First-principles data

GeNiPd (P4/nmm) (+0.75% (110) biaxial strain) was studied in PBEsol, where its density of states N(E) averaged over approximately E_F ± 0.2 eV equals 0.174 states/eV per atom, its E_strain equals 1.564 meV/atom and its ⟨σ_∥⟩ (tension positive) equals 2.455 GPa.